Compound; Space group; System; Method; Remark; Result
Fe3GeAl2; P4/mmm; -; DFT (r2SCAN); doubtful: it relaxed to a cell whose proportions differ from the given one's by over 8%; mean atomic volume 13 Å^3/atom
Cd2SiGePSbAs2; P1; -; DFT-PBEsol; doubtful: the gap is so narrow that the bands may be inverted; m_e* 0.03 m₀
hafnium molybdate (HfMo2O8); P-3m1; (0001) in-plane biaxial strain of -1.2%; rVV10; -; mean atomic volume 16 Å^3/atom
TaNiSi; F-43m; -; HISS; without LO-TO splitting; highest phonon wavenumber at q = 0 (without LO–TO splitting) 322 1/cm
GaAlAsSb; P3m1; at 8 GPa; DFT-PBEsol; -; "lowest zone-center optical phonon frequency (negative if imaginary) 28.40 1/cm; directionally averaged lattice thermal conductivity κ_L at 300 K 12.71 W/m·K; lattice thermal conductivity κ_⊥ (normal to c) at 300 K 13.80 W/m·K; κ_L,c(300 K) 10.51 W/m·K; isotopically pure lattice thermal conductivity κ_pure at 300 K, averaged over x, y and z 12.79 W/m·K"
HfRuPdGa; I-4m2; -; TM; -; "electronic DOS in a window of about ±0.2 eV centered on the Fermi energy 0.268 states/eV per atom; mean Fermi velocity ⟨v_F⟩ 6.854 10⁵ m/s"
TiAu2; I4/mmm; +2.4% uniaxial strain parallel to [100]; hybrid DFT (HSE06); -; computed energy band gap 0.0 eV
BAl3P3As; Pmm2; -; TASK; -; m_e* 0.39 m₀